Simulation summary

r2SCAN run on YbNi₂O₄ (C2/m) finished: energy of formation = -1.68 eV per atom
PET-OMat-S (machine-learned potential) run on CrIr2Co (Pmmn) finished: energy of formation = -0.18 eV per atom
optB88-vdW run on Nb₄FeCu₃ (P4/mmm) (remark: doubtful: it includes the strain energy of another functional's geometry) finished: energy of formation = 0.09 eV per atom
MACE-MPA-0 (machine-learned potential) run on NbPt₂Se₃Te₃ (P3m1) (remark: doubtful: it includes the strain energy of another functional's geometry) finished: energy of formation = -0.42 eV per atom
PBEsol run on Ca₂MgAsN (P4/mmm) finished: energy of formation = -1.04 eV per atom
rVV10 run on HfWSe₄ (P2/m) finished: energy of formation = -0.68 eV per atom
rVV10 run on AgCuPdSn (Pmmm) finished: energy of formation = -0.11 eV per atom
PBEsol run on SrPtSb (P6₃/mmc) finished: energy of formation = -0.92 eV per atom